Computed values

- ReOs in Pmma, (001) face: r²SCAN γ_surf 3.20 J/m^2
- B2 AuCd in Pm-3m, (111) surface: r²SCAN γ_surf 0.83 J/m^2
- TlAg2AuTe2 in C2/m, (001) surface: r2SCAN+rVV10 γ_surf 0.24 J/m^2
- RhSbO4 in I41md, (211) surface: r2SCAN+rVV10 (remark: may be polar) γ_surf 2.05 J/m^2
- FeSi-type RhSn, (111) face: r²SCAN γ_surf 1.31 J/m^2
- SrLa3ZnGa5 in Amm2, (001) face: r²SCAN γ_surf 0.45 J/m^2
- Mg2Ga in I4/mcm, (110) face: r²SCAN γ_surf 0.73 J/m^2
- SrZrTeO6 in P312, (0001) face, different surface termination: r2SCAN+rVV10 (remark: may be polar) γ_surf 2.01 J/m^2
- LaLuMg2 in Fm-3m, (110) face: r²SCAN γ_surf 0.97 J/m^2
- AgCuO2 in C2/m, (100) face: r²SCAN γ_surf 0.28 J/m^2
- La4Ru3Al5 in Amm2, (011) face: r²SCAN γ_surf 0.91 J/m^2
- CuS in F-43m, (311) face: r²SCAN γ_surf 0.60 J/m^2
- Zr3TlH5 in P4/nmm, (001) face: r2SCAN+rVV10 γ_surf 0.57 J/m^2
- Li5TeI3 in P-3m1, (0001) face: r2SCAN+rVV10 γ_surf 0.08 J/m^2
- CsCo2P2 in I4/mmm, (001) face, non-spin-polarized: PBE γ_surf 0.22 J/m^2
- Ti5CuSb2 in I4/mcm, (321) surface: r²SCAN γ_surf 1.60 J/m^2